First-principles data

MgVO3 (P-1) by r2SCAN → formation energy from the elements -2.79 eV per atom
Ti₄Cd₂O (C2/m, monoclinic) by r2SCAN → formation energy from the elements -0.80 eV per atom
Li₄Ni₃MnFe₂W₂O₁₆ (Cm, monoclinic) by r²SCAN+U → formation energy from the elements -1.91 eV per atom
Ca₂Mo₃O₈ (P1̄, triclinic) by r²SCAN+U+rVV10 → formation energy from the elements -2.47 eV per atom
Li₄Hf₃S₈ (R3̄m, rhombohedral) by r²SCAN+rVV10 → formation energy from the elements -1.70 eV per atom
CrTa2O6 (P42/mnm) by r2SCAN → formation energy from the elements -2.85 eV per atom
Sr3Al2O6 (P21) by r²SCAN+rVV10 → formation energy from the elements -3.17 eV per atom [expt.: Sr3Al2O6 (Pa-3): formation enthalpy -3544.7 kJ/mol (298 K)]
Sr3TeO6 (P21/c) by r²SCAN+rVV10 → formation energy from the elements -2.62 eV per atom